First-principles data

hexagonal CaSc4Ge3O13 in P6_3 was studied in r2SCAN, where its magnetic moment equals 0.00 Bohr magnetons per atom. BaRuO4 in P21/c was studied in r2SCAN, where its magnetic moment equals 0.00 Bohr magnetons per atom. Fe3NiAs4 in Pm was studied in r2SCAN, where its magnetic moment equals 0.23 Bohr magnetons per atom. Ti3CuAl2N in Fd-3m was studied in r2SCAN, where its magnetic moment equals 0.00 Bohr magnetons per atom. Within r2SCAN+rVV10, Na5Nd4Si4O16F in I-4 (remark: 4f moments left out) is found to have a magnetic moment of 0.00 Bohr magnetons per atom. Within r2SCAN+rVV10, monoclinic Y2Ir2Sn in C2/c is found to have a magnetic moment of 0.00 Bohr magnetons per atom. orthorhombic LiSc2Pt2 in Immm was studied in r2SCAN, where its magnetic moment equals 0.00 Bohr magnetons per atom. Within r2SCAN+rVV10, orthorhombic SrAu2GeSe4 in I222 is found to have a magnetic moment of 0.00 Bohr magnetons per atom.